Simulation summary

Task: estimate the r2SCAN result for the point defect Al_Li in ilmenite LiNbO3 (substitution level 1/8).
Answer: net spin magnetization integrated over the cell 2 μ_B and max. atomic spin moment ms 0.173 μ_B